Simulation summary

Q: What does DFT-LDA give for TiMo₂Si₃Ge₃ (space group C2) (remark: doubtful: it includes the strain energy of another functional's geometry)?
A: The enthalpy of mixing ΔH_mix from the C222 end members TiMo₂Ge₆ and TiMo₂Si₆ is 24.80 meV/atom.